We ran HSE06 hybrid DFT on Sc on Hf's site next to Sr on Hf's site in monoclinic HfO2 (space group P21/c) and found that its binding energy of the complex for E$_F$ = E$_v$ + E$_g$/2 (> 0 is attractive) is -0.33 eV and its binding energy of the complex for n-type limit, E$_F$ = E$_c$ (> 0 is attractive) is -0.33 eV.